Calculated properties

Formula, Symmetry, Functional, Remark, Formation energy [eV/atom]
ordered SnS1.25Te0.25Se0.5, Cm, SevenNet-l3i5 (machine-learned potential), -, -0.32
Mg3Sn, Cmmm, revPBE+D3, doubtful: it includes the strain energy of another functional's geometry, -0.14
CdSnSi2O7, C2, DFT (PBE), -, -2.17
ordered ZnS0.5Se0.5, P3m1, PET-OMAD-S (machine-learned potential), -, -0.74